First-principles data

single Re atom on freestanding monolayer 1H-WS2 with an O_S substitutional defect in the upper face
functional: HSE06+rVV10 on r2SCAN+rVV10 geometries
remark: not checked against measurements; assumes that the spin changes freely; a lower state that displaces an atom of the sheet isn't counted
ΔE‡ for passage through the sheet from the most stable site: 3.20 eV

gas-phase reaction In(CF3)Cl2 → InCl2 + CF3
functional: a collision-limit estimate on ωB97M(2)//PBE0-D3(BJ)
remark: not checked against measurements
upper limit of log10 k∞ (k∞ in s⁻¹) at 200 °C: -6.8
upper limit of log10 k∞ (k∞ in s⁻¹) at 300 °C: -2.3
upper limit of log10 k∞ (k∞ in s⁻¹) at 400 °C: 0.8

CH2CHCH adsorbed on Si-terminated RhSi(011) (MnP type, axes b < a < c) carrying 6.3 preadsorbed Cl per nm², 1.58 nm² cell
functional: optB88-vdW//rev-vdW-DF2
remark: the same calculation in rev-vdW-DF2 missed its lab check on clean surfaces
formation energy relative to CH4(g) and H2(g): 3.05 eV
adsorption energy relative to that on the clean surface (positive = destabilized): 0.52 eV

gaseous LuMe, name: methyllutetium
functional: G0W0@ωB97X-D3(BJ)//ωB97X-D3(BJ)
remark: not checked against measurements
binding energy of the occupied level numbered 7 from the HOMO, degenerate sets counted once: 36.5 eV

elementary step CH3NH* → CH2NH* + H* on the Al/Cu-terminated η2-CuAl(001) surface, with cell axes ordered b < c < a
functional: optB88-vdW//rev-vdW-DF2
remark: not checked against measurements
reaction energy at infinite separation of the adsorbed species: 0.23 eV

cyclo[CCH2CHCHCCHCHCH]* + * → cyclo[CCHCHCHCCHCHCH]* + H* over Rh(100)
functional: RPBE//rev-vdW-DF2
transition-state energy relative to the adsorbed reactant: 0.60 eV

clean (10-10) surface of AlN, surface Al atom (bonded to 3 N, and to N of the adsorbate; level with the adsorbate-free surface's top heavy atom; one of 2 alike) beside adsorbed HfCp(NMe2)3 (with a ligand detached from its metal), coverage 0.59 per nm²
functional: r2SCAN+rVV10
remark: partly dissociated, with a bond stretched by over 18%; at best metastable, as a reacted form is lower
shortest Al-N bond distance: 1.83 Å
longest Al-N bond distance: 1.93 Å
distance from surface Al to the bonded N atom of the adsorbate: 1.91 Å

amorphous In-Zn mixed oxide with a molar In-to-Zn ratio of 1:2, Zn atom (bonded to 4 O at 1.96 to 2.04 Å), defect-free, quenched sample 6
functional: HSE06 on r2SCAN geometries
remark: such values missed their lab check; a learned potential made the glass
⁶⁷Zn quadrupole coupling constant (C_Q): -6.6 MHz

baddeleyite-type HfO2, tungsten–tin defect pair (W(Hf)–Sn(Hf)), charge 0, spin 1, about C1 symmetry, nucleus: O with 1 W at 2.04 Å, 1 Hf at 2.05 Å and 1 Sn at 2.10 Å, 2.04 Å from the atom with the most spin
functional: r2SCAN on HSE06 geometries
¹⁷O quadrupole coupling constant: 3.08 MHz
net unpaired spin inside the atomic Voronoi polyhedron: 0.086 electrons

aqueous conversion of [TiCl(OH)3(H2O)2]⁻ (distorted octahedral, doublet) to [TiCl(OH)3(H2O)]⁻ (trigonal bipyramidal, doublet), balanced by liquid water
functional: r2SCAN-D4/SMD//B3LYP-D4 with no outer waters
remark: not checked against measurements
standard free energy change ΔG° at 25 °C: -8.7 kJ/mol

Al2O3/4H-SiC(0001), O atom (bonded to 4 Al at 1.78 to 2.13 Å; 3.4 Å from the defect's centre; 5.1 Å into the amorphous Al2O3 from the interface at the C face (000-1) of 4H-SiC) at an O vacancy (charge +2; 5.3 Å into the amorphous Al2O3 from the interface at the C face (000-1) of 4H-SiC) in a stack
functional: r2SCAN ΔSCF on HSE06 geometries
remark: atoms' shifts narrowly missed their lab check; one small model of the interface; includes a wider rearrangement of the stack
core-level shift (CLS) of O 1s from its mean binding energy inside the pristine (defect-free) amorphous Al2O3: 0.65 eV

clean rutile TiO2(110) slab, ordered monolayer of the carboxylic acid C13H26O2 (R-COOH → RCOO* + H*, R = dodecyl, H* on a surface anion), 2.61 molecules per nm², 1 per cell
functional: r2SCAN+rVV10 on rev-vdW-DF2 geometries
remark: this kind of calculation missed its lab check; sensitive to the slab's thickness; such changes were mostly too negative
vacuum level shift ΔE_vac on coating, excluding band bending: -1.50 eV

an N vacancy near the interface of SiO2 on the polar faces of Al0.25Ga0.75N, 5.8 Å into the Al0.25Ga0.75N from interface 2, the N face, (000-1), of Al0.25Ga0.75N against SiO2, at a site bonded to 2 Al + 2 Ga
functional: HISS
remark: one site in one model; includes a wider rearrangement of the stack; not converged with the cell's size; an unsure charge correction; the same calculation in HSE06 missed its lab check
effective Hubbard correlation energy U of the defect at charge +2: -0.15 eV

GaAs in F-43m, no. 216, Fe on Ga's site at the Ga core of the perfect 60° dislocation, Burgers vector 1/2⟨110⟩, line along ⟨110⟩, glide plane (111), core structure: glide set, with a 5/7 ring and a single period, one defect per 16.0 Å of line
functional: r2SCAN
remark: this method missed its lab check in Si
defect–dislocation binding energy for q = 0, positive for attraction: 0.23 eV

Mg at the Σ11 [1-10] symmetric tilt grain boundary with (332) boundary plane in fcc Al, substituting for Al, 0.89 solute atoms per nm²
functional: r2SCAN + Landauer transport
remark: this method missed its lab check on pure metals' clean boundaries; may not be converged
increase in resistance-area product over the clean boundary: -0.002 fΩ m²
Sharvin-corrected specific resistance: 0.365 fΩ m²
mean electron reflection probability: 33.6 %
Landauer G/A: 0.9222 ×10¹⁵ S/m²

oxidation by aqueous peracetic acid (PAA) of the Ge–Ge bond in germanium modeled as a Ge(OH)2F–GeH3 cluster, 3 further explicit waters, etchant at 1 mol/L, multistep oxidation
functional: ωB97M-V/C-PCM//B3LYP-D4
remark: this method missed its lab check; probably too high, as this functional overestimates saddles with a long O-O bond
Gibbs energy of the third transition state relative to the separated reactants (Ge-O forms, Ge-Ge breaks and O-O breaks, 25 °C): 100.8 kJ/mol

wurtzite GaN, manganese substitutional on gallium, charge +1, spin 3/2, about Cs symmetry, nucleus: Ga with 4 N at 1.93 to 2.00 Å, 3.2 Å from the atom with the most spin, mean of 2 alike
functional: r2SCAN on HSE06 geometries
remark: the isotropic part lacks core polarization; in a test radical the isotropic part was over 25% off the all-electron value
gallium-69 contact hyperfine constant: 25.2 MHz
⁶⁹Ga anisotropic hyperfine parameter b (A∥ = a + 2b): 1.75 MHz

clean 4H-SiC(11-20) after uptake of 7.5 HF/nm², reaction HF(g) → HF(surface, split or whole), 1.07 nm² cell
functional: r2SCAN+rVV10
remark: this method missed its lab check on metals
avg. reaction energy, zero to current coverage: -4.10 eV
average reaction energy from 3.7 per nm² to this coverage: -4.09 eV

otherwise H-terminated InN(0001)-(2×2) with N adatoms, reaction OH* + H* → H2O(g) (recombinative desorption) at an adatom and the nearest rest atom (N-H and In-OH), 1.30 nm² cell
functional: HSE06-D3(BJ)//r2SCAN+rVV10
remark: r2SCAN+rVV10 missed its lab check on barriers; a structure isn't fully relaxed; no saddle was found
energy barrier: 3.20 eV

unmodified tungsten (110), ordered monolayer of the phosphonic acid C6H2F5O3P (R-PO(OH)2 → RPO3H* + ½ H2, R = pentafluorophenyl), 4.04 molecules per nm², 2 per cell
functional: rev-vdW-DF2
remark: this kind of calculation missed its lab check; such changes were mostly too negative
work function change upon coating: -1.12 eV

HfZrO4 in Pc, no. 7, nitrogen interstitial defect, net spin 1 μB at charge +2 and 0 μB at charge +1, in a metastable form at charge +1
functional: r2SCAN
remark: from an extrapolated curve; such values missed their lab check
relaxation energy in charge state +2, from the equilibrium geometry of charge state +1: 1.26 eV
Huang–Rhys factor on the q = +2 potential energy surface, starting from the q = +1 structure: 31

amorphous In-Ga mixed oxide with a molar In-to-Ga ratio of 2:1, Ga atom (bonded to 4 O at 1.81 to 1.89 Å), defect-free, quenched sample 8
functional: HSE06 on r2SCAN geometries
remark: such values missed their lab check; a learned potential made the glass
⁷¹Ga QCC (C_Q): 22.1 MHz

single W adatom on Ta(110) covered by one pseudomorphic Ti layer
functional: transition-state theory on r2SCAN+rVV10 with PBEsol's prefactor
remark: not checked against measurements; the program warned about an electronic state; the added element's arrangement is assumed; the prefactor is assumed, and may be tenfold off
rate constant k_ex(25 °C) per path for exchange with a surface atom: 0.024 s⁻¹
rate constant k_ex(100 °C) per path for exchange with a surface atom: 17 s⁻¹
rate constant k_ex(250 °C) per path for exchange with a surface atom: 31000 s⁻¹
rate constant k_ex(400 °C) per path for exchange with a surface atom: 2e+06 s⁻¹

Ag in Fm-3m, no. 225, In-Ni pair (In on Ag's site and Ni on Ag's site), 108-site supercell, 5.03 Å apart, on lattice sites 5.03 Å apart, sharing 2 host neighbours
functional: r2SCAN
shortest Ni-Ag interatomic distance: 2.83 Å
offset Δr(Ni) from the lattice site: 0.02 Å